Simulation summary

Task: estimate the LAK on r2SCAN geometries result for a Ga atom (neighbours O at 1.82, 1.84 and 1.88 Å; H at 1.73 Å; nearest metal Zn at 2.96 Å; 1.7 Å from the defect) at an O vacancy holding one H (charge +1; as H on metal; the missing O was bonded to 2 Ga and 1 Zn; nearest metals Ga at 1.7 Å, Ga at 1.9 Å, Zn at 2.3 Å, Ga at 3.6 Å and In at 3.8 Å) in low-density amorphous InGaZnO4 (4.75 g/cm³) (remark: such values missed their lab check; a learned potential made the glass).
Answer: ⁷¹Ga quadrupolar coupling constant C_Q 21.4 MHz and electric-field-gradient (EFG) asymmetry η 0.36